First-principles data

asymmetric 52.2° grain boundary (3 -4 0)/(2 -11 10) (Σ75) in bcc Mo / RPBE (remark: not checked against measurements) / grain-boundary energy γ$_{GB}$: 1.82 J/m2
Σ5 (310)[001] symmetric tilt grain boundary in rutile SnO2 / GGA-PBEsol (remark: not checked against measurements) / grain-boundary energy, γ$_{GB}$: 1.016 J/m2
the Σ3 (11-1)/(-1-15)[1-10] asymmetric tilt grain boundary in CsCl-type RuAl / RPBE (remark: not checked against measurements) / grain-boundary energy, γ$_{GB}$: 0.916 J/m2
the Σ17 (223) twin boundary in B20 CoSi / RPBE (remark: not checked against measurements; a lower structure may exist) / grain-boundary energy, γ$_{GB}$: 1.340 J/m2
(40$\bar{4}$1) TB in WC (WC type) / RPBE (remark: not checked against measurements; a lower structure may exist) / grain-boundary energy, γ$_{GB}$: 3.010 J/m2
(311) twinning boundary in the β polymorph of Ga$_2$O$_3$ / GGA-PBEsol (remark: not checked against measurements; a lower structure may exist) / grain-boundary energy, γ$_{GB}$: 1.285 J/m2
Σ29 (423)[11-2] symmetric tilt grain boundary in L12 Al3Sc / r²SCAN (remark: not checked against measurements) / grain-boundary energy γ$_{GB}$: 1.046 J/m2 / area-normalized excess volume: 0.35 Å
the asymmetric 21.8° grain boundary (1 -5 3)/(1 -17 5) (Σ21) in CsCl-type RhAl / GGA-PBEsol (remark: not checked against measurements) / grain-boundary energy γ$_{GB}$: 1.7 J/m2
Σ3 [1$\bar{1}$0](111) symmetric tilt grain boundary in fcc Au / GGA-PBEsol (remark: the same calculation in r2SCAN missed its lab check; sensitive to the k-points) / grain-boundary energy, γ$_{GB}$: 0.016 J/m2
the Σ17 (410)[001] symmetric tilt grain boundary in diamond-cubic C / r²SCAN (remark: not checked against measurements) / grain-boundary energy, γ$_{GB}$: 4.069 J/m2 / BFV (boundary free volume per unit area): 0.18 Å
Sigma 17 (334)[1$\bar{1}$0] symmetric tilt CSL boundary in iron (BCC) / RPBE (remark: the same calculation in r2SCAN missed its lab check) / grain-boundary energy, γ$_{GB}$: 1.474 J/m2
the (121) twin boundary in MnP-type NiSi / r²SCAN (remark: not checked against measurements) / grain-boundary energy γ$_{GB}$: 1.051 J/m2 / area-normalized excess volume: 0.01 Å
asymmetric 40.5° grain boundary (5 -14 3)/(-5 -13 6) (Σ23) in bcc W / r²SCAN (remark: not checked against measurements) / grain-boundary energy γ$_{GB}$: 2.77 J/m2
Σ73 (11 -3 4)[11-2] symmetric tilt grain boundary in bcc Ta / GGA-PBEsol (remark: the same calculation in r2SCAN missed its lab check; a lower structure may exist; may depend on the cell's size) / grain-boundary energy, γ$_{GB}$: 1.407 J/m2
Σ59 (7-13)[11-2] symmetric tilt grain boundary in diamond-cubic Ge / GGA-PBEsol (remark: not checked against measurements) / grain-boundary energy, γ$_{GB}$: 0.542 J/m2
asymmetric 48.9° grain boundary (1 -4 0)/(-10 -2 7) (Σ51) in CsCl-type OsAl / r²SCAN (remark: not checked against measurements; a lower structure may exist) / grain-boundary energy γ$_{GB}$: 1.58 J/m2